Simulation summary

Au₂F₈Mg (#97) / AK13 / threshold energy for strong absorption (10 per micrometer) 4.622 eV / spectral reflectance at 589 nm 7.378 % / index of refraction n for 589 nm light 1.746 / optical constant k at λ = 589 nm 0.000 / index of refraction n for 193 nm light 1.052 / optical constant k at λ = 193 nm 1.324
Mg₄O₇Zn₃ (#160), under biaxial strain of -4.5% in the (11-20) plane, other dimensions fixed / r²SCAN / theoretical VBM–CBM gap 3.56 eV